First-principles data

amorphous mixed oxide of indium, gallium and zinc in the atomic proportions 1:2:1, O atom (neighbours Zn at 1.93 Å (which has 4 O), Ga at 1.99 Å (5 O), In at 2.15 Å (5 O), In at 2.21 Å (4 O); 3.57 Å from the defect) at an O vacancy holding one H (charge 0; as H on metal; the missing O was bonded to 1 In and 2 Ga; nearest metals Ga at 1.9 Å, In at 2.6 Å, Ga at 2.7 Å, In at 3.0 Å and In at 3.6 Å) by LAK on r2SCAN geometries (remark: not checked against measurements; a learned potential made the glass; this form is never the stable one in HSE06) → contact hyperfine parameter for O-17 -56.8 MHz, smallest-magnitude principal value of the ¹⁷O hyperfine tensor -46.6 MHz, ¹⁷O hyperfine coupling A_yy (intermediate-magnitude principal value) -46.7 MHz, largest-magnitude principal value of the ¹⁷O hyperfine tensor -77.1 MHz
reaction Si3H8* → SiH3SiH2SiH2* + H* on Si-terminated ZrSi2(021) (axes c < a < b) by optB88-vdW//rev-vdW-DF2 (remark: not checked against measurements; a pose with a barely broken bond is lower) → ΔE of reaction with adsorbates at infinite separation -1.33 eV
ZB indium phosphide, Cu substituting for In, in its lowest form at each charge by HSE06 hybrid DFT → (1-/0) defect level above the top of the valence band 0.20 eV, ∂(ε(0/-1) − E_VBM)/∂P -1 meV/GPa, d[E_C − ε(0/-1)]/dP 90 meV/GPa [measured: InP (F-43m): defect level above the valence band = 0.06 eV (for Cu, acceptor)]
the reaction SiF4* → SiF3* + F* on Si/Ti-terminated Ti5Si3(0001) by harmonic transition-state theory on RPBE//rev-vdW-DF2 (remark: the program warned about an electronic state; the barrier may be too low, as DFT didn't follow the whole path) → log10(k_1/s⁻¹), forward step, T = 200 °C 12.2, log10(k_1/s⁻¹), forward step, T = 300 °C 12.4, log10(k_1/s⁻¹), forward step, T = 400 °C 12.5, base-10 logarithm of the reactive sticking coefficient at 300 °C -0.1
bare W(110), MoCl5 adsorbed on a full inhibitor layer of 1,3-dimethylimidazol-2-ylidene (bound by IMe → C5H7N2* + ½ H2; 3.4 per nm²), less one molecule per cell,, 1.48 nm² cell by r2SCAN+rVV10 (remark: not checked against measurements) → non-dissociative adsorption energy (negative if bound) -4.65 eV
Pt₂CaGe₂ (P4/nmm), r2SCAN structure by HSE06 + Boltzmann transport with a constant mean free path (remark: the same calculation in r2SCAN missed its lab check; the mean Hall coefficient's sign depends on the scattering that is assumed; so anisotropic that a polycrystal's value can lie far from the mean) → Hall carrier concentration n_H at 295 K (from the magnitude of the mean R_H) 6.07 ×10²² cm⁻³, μ_Hall/ℓ (T = 295 K, MFP ℓ in nm) 0.760 cm²/Vs
perovskite SrTiO3 with 2 Ca for Sr in 8 formula units, one quasi-random cell, stress-free, space group Pmm2, pseudocubic axes a ≤ b ≤ c by DFT (PBEsol) (remark: not checked against measurements; the perovskite cell's tilts and polarity may come from its cation order; the cell is polar, so this may be a frozen ferroelectric's response; omits the quantum motion that keeps real SrTiO3 non-polar; includes local shifts around the defects) → polarization P from ionic displacements and formal charges 18.5 μC/cm2
amorphous InGaZnO4 (cooled at 270 K/ps), Zn atom (bonded to 5 O; to 3 O without the defect; 2.26 Å from the defect) at an O vacancy holding one H (charge +1; as H on metal; the missing O was bonded to 1 In and 3 Zn; nearest metals Zn at 1.9 Å, Zn at 2.3 Å, In at 2.6 Å, Zn at 2.9 Å and Ga at 3.2 Å) by r2SCAN meta-GGA (remark: not checked against measurements; a learned potential made the glass; includes a lasting rearrangement of the glass; without the cell's charged background, about 0.2 eV higher per unit of positive charge; with the core hole its sign may differ) → initial-state contribution to the Zn 1s binding energy shift from the average over Zn atoms in the defect-free film -0.28 eV, initial-state Zn 1s core-level shift (CLS) from the same atom's binding energy in the pristine structure -0.98 eV
amorphous Al₂O₃ surface model with OH at 7.2 nm⁻² and a bound Mo(C₆H₆) species produced from Mo(C₆H₆)₂ with loss of C₆H₆, reaction Mo(C6H6)* + H2 → MoH(C6H6)* + H* (with that H on an atom that held the fragment), 1.11 nm² cell by HSE06-D3(BJ)//r2SCAN+rVV10 (remark: not checked against measurements; one patch of a glass that a learned potential made; the precursor's own reaction is doubtful; the slab has a lower form) → ΔE_rxn (separated reactants → adsorbed products, surface annealed) 0.65 eV
(111) face of bare copper, ordered monolayer of the phosphonic acid C12H27O3P (R-PO(OH)2 → RPO3H* + ½ H2, R = dodecyl) by BEEF-vdW on rev-vdW-DF2 geometries (remark: not checked against measurements; a small difference, which magnifies errors) → incremental reaction energy per added molecule (3.64 → 4.55 nm⁻², negative if exothermic) -1.3 eV, incremental reaction energy per added molecule (4.55 → 5.21 nm⁻², negative if exothermic) -0.9 eV
reaction Ru(C6H6)(tmm)(g) + 4 CH3CH2OH(g) → Ru(s) + 4 CH3CHO(g) + 5 C2H4(g), tmm: trimethylenemethane by ωB97M-V with measured sublimation enthalpies (remark: this method missed its lab check) → Δ_rH(298 K) 2.11 eV
hydroxylated (101) face of α-cristobalite (SiO₂) bearing 4.9 Q³ silanols per nm², etch step (*O)2SnF2 + H2O(g) → (*O)SnF2(OH) + *OH (H2O breaking the Sn-O back bond; once the site has reacted with 1 HF; Sn in place of the reacting Si atom; the site also has a dative bond to *OH), 1.63 nm² cell by r2SCAN+rVV10 (remark: charges from the smooth valence density) → total Bader charge of the gas-derived atoms in the adsorbed product state 0.09 e
polar orthorhombic (Pca21) Hf₀.₅Zr₀.₅O₂ with Ge on 6.25% of the cation sites, (001) film at -2% biaxial strain, one quasi-random Hf15Zr15Ge2O64 cell, lowest unconstrained path found for polarization reversal in 32 formula units by HSE06 on r2SCAN+rVV10 geometries (remark: not checked against measurements) → polarisation switching barrier 15.4 meV per formula unit
amorphous In₂O₃, O atom (bonded to 4 In at 2.15 to 2.34 Å), defect-free, quenched sample 2 by r2SCAN meta-GGA (remark: such values missed their lab check; a learned potential made the glass) → nuclear quadrupole coupling constant C_Q of ¹⁷O 2.70 MHz, η_Q 0.71
bare monoclinic WO3(001), etch step CH3Cl(g) → CH3 (on 1 O) + Cl (on 1 W) (CH3Cl breaking its C-Cl bond), 1.08 nm² cell by RPBE//r2SCAN+rVV10 (remark: not checked against measurements) → intrinsic activation energy (relative to the adsorbed reactant) 1.96 eV, E_TS − E_separated reactants 2.12 eV, reverse reaction barrier 1.38 eV, E_a,overall (largest rise from any state to a later one) 2.12 eV
amorphous In-Ga-Zn oxide (In:Ga:Zn = 2:1:3), H atom (neighbours In at 1.93 Å (which has 5 O), In at 2.00 Å (5 O); nearest O at 2.54 and 2.59 Å) at an O vacancy holding one H (charge 0; as H on metal; the missing O was bonded to 3 In and 1 Zn; nearest metals In at 2.0 Å, In at 2.1 Å, Zn at 2.4 Å, Zn at 3.2 Å and Zn at 3.2 Å) by r2SCAN meta-GGA (remark: a learned potential made the glass; it may ionize in a larger cell; this form is never the stable one in HSE06) → N_s↑ − N_s↓ in the atom's PAW sphere 0.004 electrons